Compound, Space group, Theory, Result
hexagonal cesium manganese fluoride, -, r2SCAN+U, mean Bader basin volume V_Bader of Cs 31.1 Å³; mean Bader basin volume V_Bader of Mn 10.0 Å³; mean Bader basin volume V_Bader of F 14.6 Å³
CaCu2GaAl, Imm2, DFT-r2SCAN, mean Bader basin volume V_Bader of Ca 13.6 Å³; mean Bader basin volume V_Bader of Cu 19.3 Å³; mean Bader basin volume V_Bader of Ga 23.7 Å³; mean Bader basin volume V_Bader of Al 11.5 Å³
BaPd2In4, Pnma, DFT-r2SCAN, mean Bader basin volume V_Bader of Ba 28.7 Å³; mean Bader basin volume V_Bader of Pd 24.1 Å³; mean Bader basin volume V_Bader of In 23.7 Å³
Ba2Rh3IrO12, R3m, DFT-r2SCAN, mean Bader basin volume V_Bader of Ba 27.4 Å³; mean Bader basin volume V_Bader of Rh 10.4 Å³; mean Bader basin volume V_Bader of Ir 10.5 Å³; mean Bader basin volume V_Bader of O 12.8 Å³
ZrPdSn, Pnma, DFT-r2SCAN, mean Bader basin volume V_Bader of Zr 15.9 Å³; mean Bader basin volume V_Bader of Pd 20.3 Å³; mean Bader basin volume V_Bader of Sn 23.2 Å³
Ti3Nb3Ge4, Amm2, DFT-r2SCAN, mean Bader basin volume V_Bader of Ti 11.0 Å³; mean Bader basin volume V_Bader of Nb 17.4 Å³; mean Bader basin volume V_Bader of Ge 19.5 Å³
Sr2(PO4)I, P2_1/c, DFT-r2SCAN, mean Bader basin volume V_Bader of Sr 18.4 Å³; mean Bader basin volume V_Bader of P 2.8 Å³; mean Bader basin volume V_Bader of O 15.9 Å³; mean Bader basin volume V_Bader of I 56.7 Å³
La2Sc2Si2O, I4/mmm, DFT-r2SCAN, mean Bader basin volume V_Bader of La 25.6 Å³; mean Bader basin volume V_Bader of Sc 11.0 Å³; mean Bader basin volume V_Bader of Si 32.9 Å³; mean Bader basin volume V_Bader of O 12.4 Å³